perovskite SrIrO3 (001) surface in Pnma, no. 62, 11.0 Å thick by DFT-HSE06 => ionisation energy 5.42 eV
ScZr4Cu (110) surface in P4/mmm, no. 123, 8.9 Å thick by DFT-r2SCAN => work function 3.56 eV
Li2CrO2F in P-3m1 by PBEsol+DMFT (remark: not the ground state) => largest screened d-shell local moment in the paramagnetic phase 2.893 μB, largest instantaneous d-electron local moment 3.038 μB
Au3Cu in Pm-3m, no. 221, W(Au) defect, 1 out of 24 by WC => average DOS within approximately ±0.4 eV of the Fermi level 0.406 states/eV per atom
AlSnO3 in P-31m by DFT-HSE06 => volume 13.7 Å3/atom
FrVTe2 in C2/c, no. 15 by DFT-r2SCAN => lattice parameter a 8.362 angstrom, unit-cell edge length b 13.92 angstrom, c 6.425 angstrom, theoretical density 5.107 g/cc, average distance from each atom to its closest neighbor 2.966 angstrom, angle β between the conventional lattice vectors a and c 113.0 deg
Sr4Sn2PO7 in Cmm2, no. 35, widely separated impurity pair by DFT-HSE06 (remark: doubtful: it includes the strain energy of another functional's geometry) => pairwise interaction energy ΔE_int (positive = repulsive) -0.851 eV
KNa2P (010) surface in Pmmn, no. 59, 16.0 Å thick by PBEsol+D3(BJ)-ATM => calculated band gap E_g 0.52 eV
monoclinic NbTe2 in C2/m, no. 12, Na(Nb) defect (site 2 of 2), 1 out of 9 by DFT-HSE06 => average DOS within approximately ±0.4 eV of the Fermi level 0.335 states/eV per atom
HfSnS4 in P21/m, no. 11, 2D sheet, 2L by TASK => ionisation energy 7.08 eV
TaRuAu (110) surface in I4mm, no. 107, 7.0 Å thick by PET-OMAD-S (machine-learned potential) => E_surf 1.93 J/m²
Sc2SbSe (11-20) surface in P-6m2, no. 187, 9.8 Å thick by rev-vdW-DF2 (remark: doubtful: it includes the strain energy of another functional's geometry) => E_surf 1.08 J/m²
RhAs in Pnma, no. 62 by WC => average DOS within approximately ±0.2 eV of the Fermi level 0.493 states/eV per atom
Ti2PSe2 in R-3m, no. 166, 2D sheet, 3L by LDA (VWN) => calculated band gap E_g 0.00 eV
ZrNb2Si2C5 in P3m1, no. 156, N(C) defect (next to 3 Nb and 1 Si), 1 out of 20 by r²SCAN-L => average DOS within approximately ±0.4 eV of the Fermi level 0.292 states/eV per atom
SnGeC2 in Amm2, no. 38 by B1WC => calculated band gap E_g 0.77 eV
infinite-layer BaCuO2, Se(O) defect, 1 out of 16 by BEEF-vdW (remark: doubtful: it includes the strain energy of another functional's geometry) => ΔE_sub 2.96 eV
Ta4PtNi, (101) film, about 8 Å thick, with Cu for the outermost Ni by DFT-HSE06 => work function 4.44 eV
WAlO4 in C2/m by WC => calculated largest energy gap near the Fermi level 1.077 eV, calculated electronic gap between occupied and empty levels 1.077 eV
Fe3GaAl2 in P4/mmm, no. 123 by PBEsol+DMFT => largest screened d-shell local moment in the paramagnetic phase 0.629 μB, largest instantaneous d-electron local moment 1.764 μB
Lu5Ir2 (001) surface in C2/c, no. 15, 3.5 Å thick by HISS => average DOS within approximately ±0.2 eV of the Fermi level 0.809 states/eV per atom
TiNiCuZn in F-43m by DFT-r2SCAN => lattice parameter a 5.875 angstrom
ZnMoO4, Cd(Zn) defect in a sheet, 1 out of 6 by N12 (remark: doubtful) => conduction band minimum below the vacuum level 4.58 eV
TiVInC (11-20) surface in P63mc, no. 186, 7.6 Å thick by DFT-PBEsol => average distance from each atom to its closest neighbor 2.186 angstrom, geometric slab thickness excluding atomic radii 6.267 angstrom, shortest interatomic distance 1.893 angstrom
NbCo2Sn in Pmma, neutral Sn vacancy (14-fold site), 32-atom cell by DFT-HSE06 => average DOS within approximately ±0.4 eV of the Fermi level 0.219 states/eV per atom, spin polarization around the Fermi energy 51.78 %, net spin magnetisation per cell 19.89 μB, highest spin magnetic moment among all atomic sites 1.595 μB
PdNiGe in P4/nmm, no. 129 by N12 => average DOS within approximately ±0.4 eV of the Fermi level 0.237 states/eV per atom
cubic BaNbO3, La(Nb) defect, 1 out of 7 by DFT-PBEsol => ΔE_sub -0.20 eV
TaNbMo2 in Cmm2, (100) surface, 9.5 Å film by DFT-r2SCAN => average distance from each atom to its closest neighbor 2.587 angstrom, geometric slab thickness excluding atomic radii 7.971 angstrom, shortest interatomic distance 2.492 angstrom
Ca2Ni3GaSi4 in C222, no. 21, Pd(Ni) defect (4-fold site), 1 out of 9 by r²SCAN+rVV10 => ΔE_sub -0.64 eV
Bi3SbO2S4 in Cm, no. 8 by WC => electron effective mass m* 0.25 m0
Y2GaTe (001) surface in Cmcm, no. 63, 10.3 Å thick by DFT-HSE06 => work function 3.00 eV
V2AlC MAX phase in P63/mmc, no. 194, Bi(V) defect, 1 out of 16 by DFT-PBEsol => ΔE_sub 6.28 eV